Calculated properties

DFT-r2SCAN run on Sc8GeTe4Se3 (R-3m) (remark: metallic, and in good metals electrons carry most of the heat) finished: K/μ = 1.65, longitudinal sound velocity = 5.05 km/s, transverse sound velocity = 2.92 km/s, mean acoustic wave velocity = 3.25 km/s, Debye temperature θD = 340 K, minimal lattice thermal conductivity (k_min) = 0.75 W/m·K